Computed values

* ZrS₂ monolayer on a polar CuGaP₂Se₆ monolayer, √3×√3 overlayer rotated by 30° on a 1×1 polar layer strained to match it, the polar layer's out-of-plane polarization pointing into ZrS₂, which sits on the side holding the Cu: rev-vdW-DF2 (remark: not checked against measurements) step in the planar-averaged electrostatic potential, upper vacuum minus lower 0.105 V
* monolayer ZrSe2 on a polar monolayer of α-In2Se3-type Ga2Se3, 1×1 on 1×1 cells, the polar layer strained to fit, the polar layer's dipole away from ZrSe2, which lies on its sixfold side: optB86b-vdW (remark: not checked against measurements) step in the planar-averaged electrostatic potential, upper vacuum minus lower -1.136 V
* monolayer H-MoTe2 on a polar monolayer of α-In2Se3, 2×2 on √3×√3 cells, rotated by 30°, the polar layer strained to fit, the polar layer's dipole away from H-MoTe2, which lies on its sixfold side: rev-vdW-DF2 (remark: not checked against measurements; rough, as the gap is nearly or fully closed) step in the planar-averaged electrostatic potential, upper vacuum minus lower -0.634 V
* monolayer H-MoTe₂ on a monolayer of polar Ga₂Te₃ isostructural with α-In₂Se₃, 2×2 on √3×√3 cells, rotated by 30°, the polar layer strained to fit, the polar layer's dipole towards H-MoTe2, which lies on its fourfold side: rev-vdW-DF2 (remark: not checked against measurements; rough, as the gap is nearly or fully closed) step in the planar-averaged electrostatic potential, upper vacuum minus lower 0.689 V
* monolayer WS2 on a polar monolayer of α-In2Se3, √7×√7 on 2×2 cells, rotated by 19°, the polar layer strained to fit, the polar layer's dipole away from WS2, which lies on its sixfold side: HSE06-D3(BJ) on r2SCAN+rVV10 geometries (remark: not checked against measurements) step in the planar-averaged electrostatic potential, upper vacuum minus lower -1.161 V
* GaInSe₂Te monolayer (α-In₂Se₃ type, Se-Ga-Te-In-Se bottom to top), reversed state with the fourfold cation uppermost, in-plane lattice held at the polar value, polar state having the fourfold cation beneath: r²SCAN (remark: not checked against measurements) step in the planar-averaged electrostatic potential, upper vacuum minus lower 1.023 V
* monolayer boron phosphide on a polar monolayer of CuInP2Se6, 2×2 on 1×1 cells, the polar layer strained to fit, the polar layer's dipole away from boron phosphide, which lies on its side without the Cu: optB86b-vdW (remark: not checked against measurements) step in the planar-averaged electrostatic potential, upper vacuum minus lower -0.195 V